Within r2SCAN, Pt$_2$RhAl [Fmmm, orthorhombic] is found to have a Re ε$_r$ at 633 nm wavelength of 1.5 and an ε$_2$ at 633 nm of 28.

Within r2SCAN, YSbS [P4/nmm, tetragonal] is found to have a Re ε$_r$ at 633 nm wavelength of 1.3 and an ε$_2$ at 633 nm of 6.3.

SrZrBi2 [R-3m] was studied in r2SCAN+rVV10, where its Re ε$_r$ at 633 nm wavelength equals 4.9 and its ε$_2$ at 633 nm equals 8.1.

YCu$_2$Sb$_2$ [Cmcm, orthorhombic] was studied in r2SCAN, where its Re ε$_r$ at 633 nm wavelength equals 5.4 and its ε$_2$ at 633 nm equals 18.

Within r2SCAN, Ba2MgPt4In3 [P-4m2] is found to have a Re ε$_r$ at 633 nm wavelength of -8.8 and an ε$_2$ at 633 nm of 13.

PdPtAgAl [P4mm, tetragonal] was studied in r2SCAN, where its Re ε$_r$ at 633 nm wavelength equals -11 and its ε$_2$ at 633 nm equals 13.

K$_2$RhN$_2$ [P$\bar{3}$m1, trigonal] was studied in r2SCAN, where its Re ε$_r$ at 633 nm wavelength equals 2.4 and its ε$_2$ at 633 nm equals 1.2.

Within r2SCAN, La$_2$NiPt$_4$Ga$_3$ [P$\bar{4}$m2, tetragonal] is found to have a Re ε$_r$ at 633 nm wavelength of -7.7 and an ε$_2$ at 633 nm of 15.

Ag$_3$Au [Pmmm, orthorhombic] was studied in r2SCAN, where its Re ε$_r$ at 633 nm wavelength equals -17 and its ε$_2$ at 633 nm equals 2.2.

Within r2SCAN, Mg$_4$Pt$_5$In [P4/mmm, tetragonal] is found to have a Re ε$_r$ at 633 nm wavelength of -7.7 and an ε$_2$ at 633 nm of 15.

Within r2SCAN, Sc$_4$Ir$_2$Ga [R$\bar{3}$m, rhombohedral] is found to have a Re ε$_r$ at 633 nm wavelength of 3.0 and an ε$_2$ at 633 nm of 15.

RhPd2PtGe2 [Pmc21] was studied in r2SCAN, where its Re ε$_r$ at 633 nm wavelength equals 0.93 and its ε$_2$ at 633 nm equals 21.

Within r2SCAN, Ta3Ru4Zn [P4/mmm] is found to have a Re ε$_r$ at 633 nm wavelength of 14 and an ε$_2$ at 633 nm of 28.

FePdAl2 [P4/mmm] was studied in r2SCAN, where its Re ε$_r$ at 633 nm wavelength equals 6.1 and its ε$_2$ at 633 nm equals 20.

Within r2SCAN, BaHfPt [P4/nmm] is found to have a Re ε$_r$ at 633 nm wavelength of -0.13 and an ε$_2$ at 633 nm of 14.

Within r2SCAN, Sc$_4$GeSe$_3$ [I4/mmm, tetragonal] is found to have a Re ε$_r$ at 633 nm wavelength of 5.0 and an ε$_2$ at 633 nm of 8.4.

Within r2SCAN, Sr2RhAg [Amm2] is found to have a Re ε$_r$ at 633 nm wavelength of -2.0 and an ε$_2$ at 633 nm of 16.

HfGeTe [P4/nmm, tetragonal] was studied in r2SCAN+rVV10, where its Re ε$_r$ at 633 nm wavelength equals 10 and its ε$_2$ at 633 nm equals 7.7.

Ba2MgIn3Sn4 [P-4m2] was studied in r2SCAN, where its Re ε$_r$ at 633 nm wavelength equals 5.3 and its ε$_2$ at 633 nm equals 26.

SrSn2Se4 [Cmcm] was studied in r2SCAN+rVV10, where its Re ε$_r$ at 633 nm wavelength equals 11 and its ε$_2$ at 633 nm equals 5.2.

Within r2SCAN, Mg$_2$NiRh [P4/mmm, tetragonal] is found to have a Re ε$_r$ at 633 nm wavelength of -9.0 and an ε$_2$ at 633 nm of 16.

Within r2SCAN+rVV10, Ba$_2$CuSb$_2$ [C2/m, monoclinic] is found to have a Re ε$_r$ at 633 nm wavelength of 11 and an ε$_2$ at 633 nm of 14.

Ta$_6$NbW [Cmmm, orthorhombic] was studied in r2SCAN, where its Re ε$_r$ at 633 nm wavelength equals -1.8 and its ε$_2$ at 633 nm equals 10.

Within r2SCAN, Y$_3$Ni$_2$Ir$_7$ [R$\bar{3}$m, rhombohedral] is found to have a Re ε$_r$ at 633 nm wavelength of -7.3 and an ε$_2$ at 633 nm of 31.

Within r2SCAN, TiAlGe [P4/nmm] is found to have a Re ε$_r$ at 633 nm wavelength of 13 and an ε$_2$ at 633 nm of 21.

NdMgSn [I4/mmm, tetragonal] was studied in r2SCAN, where its Re ε$_r$ at 633 nm wavelength equals 5.6 and its ε$_2$ at 633 nm equals 15.

Within r2SCAN, Ta4NbB6 [Cmmm] is found to have a Re ε$_r$ at 633 nm wavelength of -1.5 and an ε$_2$ at 633 nm of 21.

CaNiPdP$_2$ [I$\bar{4}$m2, tetragonal] was studied in r2SCAN, where its Re ε$_r$ at 633 nm wavelength equals 1.7 and its ε$_2$ at 633 nm equals 12.

Co$_2$NiCu [R$\bar{3}$m, rhombohedral] was studied in r2SCAN, where its Re ε$_r$ at 633 nm wavelength equals -11 and its ε$_2$ at 633 nm equals 22.

Within r2SCAN, MgZn2-type ThTc$_2$ is found to have a Re ε$_r$ at 633 nm wavelength of -5.7 and an ε$_2$ at 633 nm of 38.

SrPd$_2$AsH [Cmcm, orthorhombic] was studied in r2SCAN, where its Re ε$_r$ at 633 nm wavelength equals 2.8 and its ε$_2$ at 633 nm equals 8.6.

Within r2SCAN, Ir2ZrIn [Pmmm] is found to have a Re ε$_r$ at 633 nm wavelength of 11 and an ε$_2$ at 633 nm of 21.